Crystal  Symmetry  System  Theory  Remark  γ_surf [J/m2]
PtCuGa4  P4/mmm  (101) surface, 10.1 Å film  SevenNet-l3i5 (machine-learned potential)  -  0.64
HfSe(100)  I4₁md  5.3 Å thick film  r²SCAN+rVV10  -  1.71
MoPd₃(112̄0)  R3̄m  8.2 Å thick film  PET-OMat-S (machine-learned potential)  -  1.80
Mg₄PdAu₂(0001)  R3̄m  7.3 Å thick film  HSEsol  doubtful: it includes the strain energy of another functional's geometry  0.88
Co₃Ga₄(0001)  R3̄m  19.2 Å thick film  r²SCAN+rVV10  -  1.77
Pd₂ZnIn(110)  Fm3̄m  6.7 Å thick film  LDA  -  1.23
Mg2Au4CuSn  R-3m  (10-10) surface, 5.3 Å film  r2SCAN  -  0.75
HfCuZn(101̄0)  P6̄2m  11.7 Å thick film  BLYP  doubtful: it includes the strain energy of another functional's geometry  1.90